SrHfO3 (space group Cmcm), +1% uniaxial strain along [100], other dimensions held; MACE-MPA-0 (machine-learned potential); strain energy 1.214 meV per atom; uniaxial stress (tension positive) 2.755 GPa
BaCaF₄ (space group R3̄m, No. 166), +2% biaxial strain in the (0001) plane; PET-MAD-S 1.6 (machine-learned potential); strain energy 4.534 meV per atom; mean in-plane stress σ∥ (positive = tensile) 2.137 GPa
SnSi₂Ge₃ (space group Cc, No. 9), +1.5% biaxial strain in the (001) plane, other dimensions held; PBE; strain energy 5.088 meV per atom; mean in-plane stress σ∥ (positive = tensile) 2.278 GPa
half-Heusler LuNiBi (space group F4̄3m, No. 216), -1.5% biaxial strain in the (001) plane; PBEsol; strain energy 7.024 meV per atom; mean in-plane stress σ∥ (positive = tensile) -3.416 GPa
CuBiOTe (space group P4/nmm, No. 129), +1% biaxial strain in the (001) plane, other dimensions held; MACE-MPA-0 (machine-learned potential); strain energy 1.803 meV per atom; mean in-plane stress σ∥ (positive = tensile) 1.382 GPa
Al₆Ga₂P₇N (space group Cm, No. 8), +3% shear strain between [001] and [010]; PBE+D3 (remark: doubtful: it includes the strain energy of another functional's geometry); strain energy 2.210 meV per atom
Ga₂TeSe (space group P6̄m2, No. 187), +1.6% uniaxial strain along [1-100]; PBEsol+D3(BJ); strain energy 1.493 meV per atom; uniaxial stress (tension positive) 1.230 GPa
In₃Ga₃S₂Se₄ (space group Cm, No. 8), -1.5% biaxial strain in the (001) plane; PBE+D3(BJ); strain energy 2.567 meV per atom; mean in-plane stress σ∥ (positive = tensile) -1.015 GPa
rock-salt PbTe, +1.5% uniaxial strain along [001]; GFN1-xTB (tight binding); strain energy 6.460 meV per atom; uniaxial stress (tension positive) 4.426 GPa
In₃Se₂S (space group Cm, No. 8), +2% biaxial strain in the (100) plane, other dimensions held; LDA; strain energy 4.789 meV per atom; mean in-plane stress σ∥ (positive = tensile) 1.318 GPa
Ba₂HfPbO₆ (space group P4/mmm, No. 123), +0.75% biaxial strain in the (001) plane; PBEsol; strain energy 1.441 meV per atom; mean in-plane stress σ∥ (positive = tensile) 2.317 GPa
Sn₃Ge₅ (space group P3m1, No. 156), +1% biaxial strain in the (0001) plane; PBE; strain energy 1.945 meV per atom; mean in-plane stress σ∥ (positive = tensile) 1.077 GPa